First-principles data

Task: estimate the TASK on r2SCAN geometries result for hexagonal SiC (4H, P6₃mc) with 1.3×10²¹ V atoms/cm³ occupying 2.78% of the Si positions (neutral dopants periodically arranged on quasi-cubic sites (4 C neighbors, C$_s$ symmetry), undoped lattice constants from r2SCAN, SOC omitted) (remark: not checked against measurements; another form is close in energy, and other methods may prefer it).
Answer: mean energy of the minority-spin V d level in the conduction band (above the valence band edge) 3.64 eV, bottom of the minority-spin V d level in the conduction band (above the valence band edge) 2.78 eV, top of the minority-spin V d level in the conduction band (above the valence band edge) 5.50 eV, filling of the minority-spin V d level in the conduction band 0.0 % and share on V of the minority-spin V d level in the conduction band 59 %